- thermal ALD of Rh on Rh(111) from RhCp(CO)2, then N2H4, doses: 10 Pa for 2 s then 100 Pa for 10 s, with 5 s purges: a mean-field microkinetic model on rev-vdW-DF2 (worse than guessing on published processes) (remark: this model missed its lab check; the model has no sink for the precursor's carbon, so any that stays limits growth; self-limited growth; the cycles swing, perhaps falsely, and their mean is taken) net Rh growth per cycle (400 °C) 2.3 atoms/nm²
- thermal ALD of RhSi on Si-terminated MnP-type RhSi(011) (axes b < a < c) from Rh(acac)(CO)2, then SiH4, doses: 10 Pa for 2 s then 100 Pa for 10 s, with 5 s purges, acac: acetylacetonate: a mean-field microkinetic model on rev-vdW-DF2 (worse than guessing on published processes) (remark: this model missed its lab check; growth from the precursor alone may be false; the precursor already loosens a ligand as it lands; the model has no sink for the precursor's carbon, so any that stays limits growth; saturation is unsure, as dense layers rebuild the surface; no growth of RhSi, with solid SiO2 favoured; that may be false, as this functional puts deposition too far uphill) net Rh growth per cycle (200 °C) 0.00 atoms/nm², net Si growth per cycle (200 °C) 0.00 atoms/nm², net Rh growth per cycle (300 °C) 0.00 atoms/nm², net Si growth per cycle (300 °C) 0.00 atoms/nm²